DFT results

With HSE06 defect energies in mass action, we obtain for tantalum-doped WS2 with a dopant concentration of 10^19 cm⁻³, grown at 900 °C and anion share 0.6 (remark: an upper limit) a base-10 logarithm of the compensating charge per cubic centimeter of 12. Calculations on ZnTe, doped with 10^16 cm⁻³ Li, grown at 560 °C with anion share 1 and 10^−1 bar of hydrogen, annealed at 500 °C with HSE (33% exact exchange) defect energies in mass action (remark: an upper limit) yield a base-10 logarithm of the compensating charge per cubic centimeter of 12. Calculations on sodium-doped SnS with a dopant concentration of 10^19 cm⁻³, grown at 350 °C and anion share 1 with VASP (PBEsol with hybrid band edges) (remark: an upper limit) yield a base-10 logarithm of the compensating charge per cubic centimeter of 12. Calculations on WSe2, doped with 10^20.46 cm⁻³ Nb, grown at 1100 °C with anion share 0.85 with our DFT code (r2SCAN) (remark: an upper limit) yield a base-10 logarithm of the compensating charge per cubic centimeter of 12. With HSE06 defect energies in mass-action equilibrium, we obtain for Cu2O grown in a hydrogen ambient (10^0 bar, 1100 °C, anion share 1) with Na at a doping level of 10^18 cm⁻³ and given a post-growth anneal at 400 °C (remark: hydrogen from H2 or its compound with the anion, whichever gives it the lower chemical potential) a base-10 logarithm of the compensating charge per cubic centimeter of 15.61. With VASP (PBEsol), we obtain for GaAs grown in a hydrogen ambient (10^−2 bar, 700 °C, anion share 0.2) with Zn at a doping level of 10^18.5 cm⁻³ and given a post-growth anneal at 500 °C (remark: an upper limit) a base-10 logarithm of the compensating charge per cubic centimeter of 12. With our DFT code (r2SCAN), we obtain for CdTe–20% ZnTe solid solution with 10^17.4 cm⁻³ As doping, grown at 520 °C (anion share 0.2) (remark: an upper limit) a base-10 logarithm of the compensating charge per cubic centimeter of 12. Calculations on BAs grown in a hydrogen ambient (10^−3.5 bar, 825 °C, anion share 1) with Be at a doping level of 10^19.2 cm⁻³ and given a post-growth anneal at 575 °C with HSE06 (33% exact exchange in cubic BN) defect energies in mass action (remark: an upper limit) yield a base-10 logarithm of the compensating charge per cubic centimeter of 12. With our DFT code (r2SCAN), we obtain for (Ga, Sn)-codoped Ge (N_Ga = 10^19.5 cm⁻³, N_Sn = 10^20 cm⁻³, T_growth = 900 °C) (remark: an upper limit) a base-10 logarithm of the compensating charge per cubic centimeter of 12. Calculations on sodium-doped SnO with a dopant concentration of 10^17 cm⁻³, grown at 400 °C and anion share 1 with our DFT code (r2SCAN) (remark: an upper limit) yield a base-10 logarithm of the compensating charge per cubic centimeter of 12. With VASP (PBEsol with hybrid band edges), we obtain for annealed Al-doped Ge (Al content 10^19.75 cm⁻³, growth temperature 675 °C, hydrogen pressure during growth 10^−1.5 bar, annealing temperature 675 °C) (remark: an upper limit) a base-10 logarithm of the compensating charge per cubic centimeter of 12. With our DFT code (r2SCAN), we obtain for GeO2 grown in a hydrogen ambient (10^0 bar, 1200 °C, anion share 1) with Al at a doping level of 10^15 cm⁻³ and given a post-growth anneal at 1000 °C (remark: hydrogen from H2 or its compound with the anion, whichever gives it the lower chemical potential; an upper limit) a base-10 logarithm of the compensating charge per cubic centimeter of 12. With our DFT code (r2SCAN), we obtain for SiGe grown at 800 °C with 8% Ge and Ga doping of 10^20.11 cm⁻³ (remark: an upper limit) a base-10 logarithm of the compensating charge per cubic centimeter of 12. Calculations on AlSb grown in a hydrogen ambient (10^−1 bar, 450 °C, anion share 0.5) with Mg at a doping level of 10^17.6 cm⁻³ and given a post-growth anneal at 450 °C with our DFT code (r2SCAN) (remark: an upper limit) yield a base-10 logarithm of the compensating charge per cubic centimeter of 12. With HSE (33% exact exchange) defect energies with PBEsol corrections in mass action, we obtain for beryllium-doped GaAs with a dopant concentration of 10^17.4 cm⁻³, grown at 600 °C and anion share 0.5 (remark: an upper limit) a base-10 logarithm of the compensating charge per cubic centimeter of 12. Calculations on ZnTe–10% CdTe solid solution with 10^17.5 cm⁻³ As doping, grown at 500 °C (anion share 0) with VASP (PBEsol) (remark: an upper limit) yield a base-10 logarithm of the compensating charge per cubic centimeter of 12. Calculations on BAs–25% BP solid solution with 10^18.78 cm⁻³ Be doping, grown at 900 °C (anion share 0) with VASP (PBEsol) (remark: an upper limit) yield a base-10 logarithm of the compensating charge per cubic centimeter of 12. With our DFT code (r2SCAN), we obtain for InAs–47% GaAs solid solution with 10^18.1 cm⁻³ Mg doping, grown at 600 °C (anion share 0.55) (remark: an upper limit) a base-10 logarithm of the compensating charge per cubic centimeter of 12. With VASP (PBEsol with hybrid band edges), we obtain for zinc-doped CuGaO2 with a dopant concentration of 10^18.5 cm⁻³, grown at 900 °C with anion and copper shares of 0.4 and 1 respectively a base-10 logarithm of the compensating charge per cubic centimeter of 17. Calculations on SnS–30% SnSe solid solution with 10^18.4 cm⁻³ Na doping, grown at 350 °C (anion share 1) with VASP (PBEsol) (remark: an upper limit) yield a base-10 logarithm of the compensating charge per cubic centimeter of 12. With VASP (PBEsol), we obtain for GeSi grown at 600 °C with 10% Si and Ga doping of 10^20.15 cm⁻³ (remark: an upper limit) a base-10 logarithm of the compensating charge per cubic centimeter of 12. Calculations on Ge, doped with 10^19.7 cm⁻³ Ga, grown at 900 °C with VASP (PBEsol) (remark: an upper limit) yield a base-10 logarithm of the compensating charge per cubic centimeter of 12. Calculations on diamond (C) containing 10^20.35 B atoms/cm³, synthesized in 10^−1 bar of hydrogen at 1700 °C and subsequently heat-treated at 700 °C with HSE (25% exact exchange, 33% in cubic BN) defect energies in mass action (remark: hydrogen from H2 or its compound with the anion, whichever gives it the lower chemical potential; an upper limit) yield a base-10 logarithm of the compensating charge per cubic centimeter of 12. With VASP (PBEsol with hybrid band edges), we obtain for SnS, doped with 10^18.72 cm⁻³ Tl, grown at 400 °C with anion share 1 (remark: an upper limit) a base-10 logarithm of the compensating charge per cubic centimeter of 12.